First-principles data

NbO2 (space group Fm-3m) by LDA → density of states within about 0.2 eV of the Fermi level 1.174 states/eV per atom, mean Fermi velocity 1.889 10⁵ m/s
Co5RuMoTa (space group Pmm2) by SevenNet-0 (machine-learned potential) → energy of formation -0.1 eV/atom
SnAuPd2 (space group P4/mmm) by MACE-MPA-0 (machine-learned potential) → energy of formation -0.4 eV/atom
ScSrSb (space group I4/mmm) by optB86b-vdW (remark: doubtful: it includes the strain energy of another functional's geometry) → energy of formation -0.8 eV/atom
SbF3 (space group Fm-3m) by GW (G0W0@PBE) → calculated smallest direct gap 4.838 eV
Ti2Cu4Ni2B (space group I4/mmm), on the lattice of Ti2Rh4Ni2B by BEEF-vdW → density of states within about 0.2 eV of the Fermi level 1.099 states/eV per atom, spin polarisation near the Fermi level 29.22 %, largest spin moment on one atom 0.878 μB
SnHfPb2O6 (space group P4/mmm) by GGA-PBEsol → median energy of the optical transitions 5.861 eV
SnTi2Ca2O8 (space group C2/m), -1.5% uniaxial strain along [001] by HSE → lattice constant a 11.30 Å, lattice constant b 6.123 Å, lattice constant c 5.152 Å, density 4.220 g/cm³, mean distance to the nearest neighbour 1.997 Å, shortest distance from Ti to its first shell of neighbours 1.883 Å
Zn2Ag2Pb3P4 (space group P-3m1) by HSEsol → calculated band gap 0.0 eV
PtSn2VS8 (space group P-3m1), spins ferromagnetic by rev-vdW-DF2 → volume 21 Å³/atom
IrFeLaAsP (space group C222) by HSE → energy of formation -0.7 eV/atom
C5H10CdN4O4S2 (space group P212121), at 4 GPa by r²SCAN+D4 → calculated smallest direct gap 4.344 eV